Calculated properties

Crystal & Space group & Case & Functional & Remark & Work function [eV] \\
\hline
(001) IrCo surface & No. 141 & t_film = 3.7 Å & HISS & doubtful & 4.8 \\
SrPd₄Si₄ & - & film with its surfaces parallel to the (100) planes, ca. 8 Å thick, in the ordered crystal's own setting & optB86b-vdW & - & 4.3 \\
(100) Zr₂AuAl₂ surface & No. 127 & t_film = 9.8 Å & WC & - & 3.5 \\
(001) Fe₂Pd₈Al surface & No. 12 & t_film = 11.6 Å & PBEsol & - & 4.6 \\